BEEF-vdW run on SrCaAu2Zn2 [P-3m1], (11-20) surface, 11.3 Å film finished: workfunction = 3.54 eV